DFT results

crystal	case	theory	remark	ground-state Bader charge of O [e]	Bader charge of O with the core hole (hole charge included) [e]	gain in QTAIM electron population of the adsorbate due to the core hole (exaggerates the charge transfer)
amorphous SiO2 with 2.1 OSiMe3 and 2.1 OH per nm²	O atom (in O4Ru; bonded to Ru, and to C of the surface) of reacted RuO4 (turned into CH3O4Ru (with CH3 from the slab, on Si)), areal coverage of 0.69 per square nanometer	r2SCAN on r2SCAN+rVV10 geometries	one small patch, and a learned potential made the glass; the surface is metastable, as it has a lower form; other products may be lower	-0.90	-0.59	0.30